A Zn atom (bonded to 4 O; 2.50 Å from the defect) at interstitial H (charge -1; as a hydroxyl; nearest metals Zn at 2.5 Å, In at 2.6 Å, Zn at 2.6 Å, In at 3.0 Å and Zn at 3.0 Å) in amorphous InGaZnO$_4$ with a low mass density of 4.75 g cm⁻³ was studied in HSE06 on r2SCAN geometries (remark: such values missed their lab check; a learned potential made the glass; it may ionize in a larger cell; metals trap two of the electrons, and in HSE06 such forms are almost never as stable as charge +1), where its ⁶⁷Zn NMR quadrupolar coupling parameter C_Q equals -36.0 MHz.